Computed values

compound & method & remark & migration activation energy E$_m$ of the N interstitial along [1$\bar{1}$0] [eV] & migration activation energy E$_m$ of the N interstitial along [33$\bar{2}$] [eV] \\
\hline
N diffusion along the Σ11 (113)[1-10] symmetric tilt grain boundary in bcc Mo & r²SCAN & this method missed its lab check & 1.31 & 3.35 \\